{"compound": "monoclinic C2H3AuClN", "space_group": "No. 11", "system": "at a pressure of 0.5 GPa", "method": "M08-SO", "calculated electronic band gap [eV]": 6.65}
{"compound": "rhombohedral Nb2Fe3Ni", "space_group": "No. 166", "system": "FM configuration", "method": "mBEEF", "calculated electronic band gap [eV]": 0.00}